Calculated properties

Task: estimate the optB86b-vdW on r2SCAN geometries result for Pt migration by the vacancy mechanism in IrAl [Pm-3m] (on Al's site, paired with a vacancy of Al) (remark: not checked against measurements; may not be converged with the cell's size).
Answer: solute–vacancy binding enthalpy at 0 K (positive when the pair is bound) -0.28 eV

Q: What does optB86b-vdW on r2SCAN geometries give for diffusion of interstitial lithium in Hf [#194] (remark: not checked against measurements)?
A: The highest saddle-point energy along the Li diffusion path relative to bulk Li is 3.07 eV.

Q: What does PBEsol give for randomly placed Mg atoms on Al sites in Al [Fm-3m] (25.0 per 100 lattice sites)?
A: The density is 2.49 g cm⁻³ and the relative volume difference from the pristine crystal with the same number of sites (uncertain by 0.5 percentage points or more) is 8.4 %.

Task: estimate the PBEsol on HSE06 geometries result for the (N_O + H_i) complex in HfO2 [#29] (charge -1, spin 1/2, on the O site with 3 Hf at a mean 2.10 Å, about C1 symmetry, nucleus: N with 1 H at 1.02 Å and 3 Hf at 2.09 to 2.24 Å, part of the defect, 3.46 Å from the atom with the most spin) (remark: this charge is never the stable one; the electron may be partly the host's own).
Answer: ¹⁴N isotropic hyperfine coupling constant -0.16 MHz, dipolar hyperfine coupling T of ¹⁴N (A∥ = A_iso + 2T) 0.13 MHz, quadrupolar coupling constant CQ for nitrogen-14 2.28 MHz and N↑ − N↓ in the atom's Voronoi cell 0.002 electrons

Task: estimate the ωB97M-V/C-PCM//B3LYP-D4 result for the aqueous cleavage of the Ta-O bond of TaO(OH)2-OTaO(OH)2 (a cluster model of Ta2O5) by OH⁻ (1 further explicit water, etchant at 1 mol/L, hydrolysis) (remark: this method missed its lab check; includes the metal's uptake of water; the metal may hold too few waters; with so few waters the separated reactants lie too high, so the etchant seems too reactive; forms with a further bridge, which can be much lower, were left out).
Answer: Gibbs free energy of the reactant complex relative to the separated reactants at 25 °C -174.7 kJ mol⁻¹, Gibbs free energy of activation for Ta–O bond cleavage at 25 °C relative to the separated reactants -112.3 kJ mol⁻¹ and Gibbs free energy of the product complex relative to the separated reactants at 25 °C -106.8 kJ mol⁻¹

Q: What does r2SCAN+rVV10 give for Ge(110), each top Ge atom capped by one H, after adsorption of 1.5 HCl nm⁻² (1.36 nm^2 surface supercell) (remark: a rebuilt layer, which a real surface needn't reach)?
A: The initial mean Bader charge on lifted surface Ge with 1 bonds to added H is 0.31 e, the mean net Bader charge after modification, lifted surface Ge atoms bonded to 1 added H atoms is 1.00 e, the mean interatomic distance r(Ge–Ge) in the intact back bonds before the surface is modified, for a lifted surface Ge that goes on to bind 1 added H is 2.431 Å and the avg. d(Ge–Ge) of intact backbonds after modification (lifted surface Ge bound to 1 added H) is 2.422 Å.

Q: What does r2SCAN+rVV10 give for the surface obtained from clean α-Al2O3(1-102) by exchanging 0.8 O/nm² for 2 Cl apiece (1.22 nm^2 surface supercell)?
A: The number of cleaved back bonds in the supercell is 0.

Task: estimate the r²SCAN result for a Ga atom (bonded to 4 O; 3.32 Å from the defect) at an O vacancy (charge +2; the missing O was bonded to 2 In and 2 Zn; nearest metals Zn at 1.8 Å, In at 2.3 Å, In at 2.3 Å, Zn at 2.8 Å and Ga at 3.3 Å) in amorphous multicomponent oxide with In, Ga and Zn cations in a mole ratio of 1:1:2 (remark: not checked against measurements; a learned potential made the glass; without the cell's charged background, about 0.2 eV higher per unit of positive charge; with the core hole its sign may differ).
Answer: Ga 1s binding energy shift in the initial-state approximation, relative to the Ga mean in the pristine film 0.17 eV and initial-state chemical shift of the Ga 1s XPS binding energy from the same atom's defect-free value 0.06 eV

Q: What does PBEsol give for 16-formula-unit rock-salt MgO supercell with 1 Nb_Mg and 3 Li_Mg (lowest arrangement found, stress-free, space group Fmm2, pseudocubic axes a ≤ b ≤ c) (remark: the same calculation in PBEsol on the r2SCAN+rVV10 structure missed its lab check)?
A: The high-frequency dielectric constant along a is 3.49, the b-axis optical permittivity is 3.49 and the electronic (ion-clamped) permittivity along c is 3.49.

Q: What does r2SCAN+rVV10 give for the ligand transfer F* + Sn(acac)2 → acac* + SnF(acac), which hands acac to a top Sr atom (originally bonded to 7 F) on SrF2(111) facet (1.29 nm^2 surface supercell)?
A: The zero-point correction to the adsorption energy before reaction is 0 eV and the zero-point energy correction to the reaction energy, from separated reactants to separated products is -0.01 eV.

Q: What does HSE06 ΔSCF on r2SCAN geometries give for an In atom (with a share of the trapped electrons; neighbours O at 2.18, 2.29, 2.35 and 2.51 Å; nearest metal Zn at 2.63 Å; 2.6 Å from the defect) at interstitial H (charge -1; as a hydroxyl; nearest metals Zn at 2.5 Å, In at 2.5 Å, Zn at 2.5 Å, In at 2.6 Å and Zn at 2.6 Å) in a-InGaZnO4 model prepared by cooling at 3 K/ps (remark: not checked against measurements; a learned potential made the glass; it may ionize in a larger cell; metals trap two of the electrons, and in HSE06 such forms are almost never as stable as charge +1; includes a lasting rearrangement of the glass; without the cell's charged background, about 0.2 eV higher per unit of positive charge)?
A: The ΔBE(In 3d) relative to the In mean in the defect-free film is -0.46 eV.

Task: estimate the r2SCAN + Landauer transport result for Ru substituting for Si at the (113) twin boundary in C54 TiSi2 (2.79 solute atoms per nm², with a the shortest axis and c the longest) (remark: this method missed its lab check on pure metals' clean boundaries; the solute changed the boundary's structure; may not be converged).
Answer: excess specific resistance relative to the clean boundary 0.030 fΩ m², specific resistance (resistance × area) 1.70 fΩ m², average electron reflection coefficient 50.6 % and Landauer conductance per unit area 0.2969 ×10¹⁵ S/m²

Q: What does r2SCAN-D4//ωB97X-D3(BJ) (ωB97X-V for some structures) give for the gas-phase formation of MoH3(O)Cl and HCl from MoH2(O)Cl2 and H2 by protonolysis (remark: the same calculation in ωB97M-V missed its lab check on activation energies)?
A: The activation enthalpy at 298 K relative to the separated reactants on the singlet surface is 115.4 kJ mol⁻¹.

Q: What does HSE06 on r2SCAN geometries give for an H atom (of a hydroxyl; nearest O at 0.971 and 2.19 Å; its O has Ga at 2.19 Å (which has 6 O), In at 2.25 Å (5 O), In at 2.31 Å (6 O)) at interstitial H (charge +1; as a hydroxyl; nearest metals Ga at 2.5 Å, In at 2.6 Å, Ga at 2.6 Å, In at 2.6 Å and Ga at 2.7 Å) in amorphous In-Ga oxide (In:Ga = 1:5) (remark: such values missed their lab check, which had only other elements; a learned potential made the glass)?
A: The NQCC C_Q for ²H is 0.281 MHz and the ηQ is 0.02.

Task: estimate the RPBE on rescaled r2SCAN geometries result for a suspended (0001)-oriented film, 1.76 nm in thickness, of NbSi2 [#180] (8 atomic layers thick, [11-20] transport direction, T = 300 K) (remark: not checked against measurements).
Answer: width-normalised Sharvin conductance GSh/W 9.59 G₀/nm, ballistic conductance normalised to cross-sectional area 0.420 ×10¹⁵ S/m², (G_bal/A)/(G_bal/A)_bulk 1.19 and CRTA conductivity divided by the bulk value at identical τ 0.829

Task: estimate the HSE06 on r2SCAN geometries result for a Zn atom (with a share of the trapped electrons; neighbours O at 1.93 and 1.97 Å; nearest metal Zn at 2.47 Å; 1.83 Å from the defect) at an O vacancy (charge 0; the missing O was bonded to 5 Zn; nearest metals Zn at 1.7 Å, Zn at 1.8 Å, Zn at 2.0 Å, Zn at 2.1 Å and Zn at 2.5 Å) in amorphous indium zinc oxide with an atomic In:Zn ratio of 1:2 (remark: such values missed their lab check; a learned potential made the glass; it may ionize in a larger cell).
Answer: zinc-67 quadrupolar coupling C_Q 42.5 MHz and ηQ 0.54